Calculated properties

ordered Ga0.5Al0.5P (space group P3m1) by r2SCAN meta-GGA → hole mass (harmonic mean over directions) 0.325 m_e
B2NP (space group P3m1) by TPSS → hole mass (harmonic mean over directions) 0.342 m_e
Ba2TiSnO6 (space group Pmm2), at 12 GPa by revPBE (remark: doubtful) → hole mass (harmonic mean over directions) 1.095 m_e
SnGeO4 (space group Pmn21), +1% uniaxial strain along [100] by revPBE+D3 → hole mass (harmonic mean over directions) 1.550 m_e
SnPbSSe, sheet by revPBE → hole mass (harmonic mean over directions) 0.192 m_e
ordered W0.5Mo0.5Se2 (space group Pmmn), -0.5% biaxial strain in the (010) plane by PBE+D3(BJ) → hole mass (harmonic mean over directions) 0.924 m_e, energy relative to the unstrained cell 0.764 meV/atom, mean in-plane stress, positive in tension -1.154 GPa
Al4P2AsSb (space group Pmm2), at 3 GPa by PBE+D3 → hole mass (harmonic mean over directions) 0.356 m_e
Y2OTe2 (space group P-6m2) by r2SCAN meta-GGA → hole mass (harmonic mean over directions) 0.564 m_e